First-principles data

AM05 predicts that In3Fe2 [P-3m1, #164] (-1% biaxial strain parallel to (0001)) has a density of states within about 0.2 eV of the Fermi level of 0.596 states/eV per atom, a spin polarisation near the Fermi level of -50.75 % and a largest spin moment on one atom of 2.176 μB. HSE06+D3(BJ) predicts that TaW3S8 [P-6m2, #187] has a computed band gap of 0.00 eV. PBEsol0 gives Mg2Fr4Se3O [Cm, #8] a computed smallest direct gap of 3.191 eV. r2SCAN gives CaHfCl6 [R-3] a bulk modulus of 19 GPa. HSE06 predicts that TaMnSe3 [P2_1/m, #11] (pressurized to 2 GPa) has a net magnetic moment of 0.00 μB/atom. HSE06 predicts that Sn2SeSO10 [C2] (at 1.5 GPa) has a computed smallest direct gap of 4.387 eV. PET-OMAD-S (machine-learned potential) gives AuSbS [C2/m] a lowest optical phonon at the zone centre (negative if imaginary) of 50.98 cm⁻¹. LDA predicts that Al3Fe5 [Cmmm, #65] has a longitudinal speed of sound in a polycrystal of 7.631 km/s, a transverse speed of sound in a polycrystal of 4.366 km/s and an elastic Debye temperature of 653.6 K. GAM predicts that Cu4Sc3 [I4/mmm, #139] (-1.6% biaxial strain parallel to (001)) has a net magnetic moment of 0.05 μB/atom. Experiment gives AsCu3 (phase not stated) a formation enthalpy of -2.8 kcal/mol, or -0.0304 eV/atom (298 K). WC gives AsCu3 [Pm-3m, #221] a formation energy of 0.05 eV/atom. r2SCAN gives PbCd4Te5 [R-3m, #166] (pressurized to 3 GPa) (remark: doubtful) a density of states within about 0.2 eV of the Fermi level of 0.209 states/eV per atom. optB88-vdW gives WV2CrN4 [P-6m2, #187] (uniaxial strain ε = +3% along [0001]) a computed band gap of 0.00 eV. SG4 predicts that ScYS [P4/nmm, #129] (remark: without LO-TO splitting) has a highest zone-center phonon frequency of 318 cm-1. rev-vdW-DF2 predicts that Pt3NiO8 [P-3m1, #164] (+0.75% biaxial strain parallel to (0001)) has a mean electron effective mass of 1.86 m_e. PET-OMat-S (machine-learned potential) predicts that V2MoC [Cmcm, #63] has a formation energy of -0.30 eV/atom. WC predicts that TaSr6O8 [Fm-3m, #225] has a density of states within about 0.4 eV of the Fermi level of 0.304 states/eV per atom. PBEsol gives Al3Ga3ScN7 [Cm, #8] (uniaxial strain ε = -1.5% along [010]) a mean electron effective mass of 0.28 m_e. EAM (force field) gives Cu5Pt [P2/m, #10] (remark: without LO-TO splitting) a highest zone-center phonon frequency of 279 cm-1. PBEsol+DMFT predicts that VTa3C4 [Pm-3m, #221] (uniaxial strain ε = +0.8% along [001]) has a largest lasting moment of a d shell in the paramagnet of 0.316 μB, a largest instantaneous moment of a d shell of 1.804 μB and a mass enhancement of the quasiparticles of 1.193. LDA gives Ru3MoSi2 [P4/mmm, #123] a formation energy of -0.48 eV/atom. r2SCAN predicts that Tb3TlRb2S6 [C2/m, #12] has a net magnetic moment of 1.50 μB/atom. HSE06 gives Co4Mg4CaSr2BaGe8 [I4/mmm, #139] a formation energy of -0.09 eV/atom. PET-OMAD-S (machine-learned potential) gives Al2Ti5C3 [R-3m, #166] ([11-20] axis strained by +2%, remaining dimensions unchanged) an energy relative to the unstrained cell of 4.612 meV/atom and a uniaxial stress, positive in tension of 5.598 GPa. PBEsol predicts that Al3Au4La [P4/mmm, #123] has a formation energy of -0.56 eV/atom.